SrCuNiAs2 in I-4m2, (100) surface, 8.3 Å film
functional: PBE
density of states within about 0.2 eV of the Fermi level: 0.446 states/eV per atom

VScC2 in No. 166, (11-20) slab, 6.1 Å film
functional: RPBE
density of states within about 0.2 eV of the Fermi level: 0.244 states/eV per atom

VPtSi in F-43m, (110) surface, 4.1 Å film
functional: RPBE
remark: doubtful
density of states within about 0.2 eV of the Fermi level: 0.686 states/eV per atom
spin polarisation near the Fermi level: 27.39 %

CuAuPtRu in No. 25, (110) slab, 4.5 Å film
functional: PBE
density of states within about 0.2 eV of the Fermi level: 1.218 states/eV per atom
spin polarisation near the Fermi level: 8.08 %
largest spin moment on one atom: 0.306 μB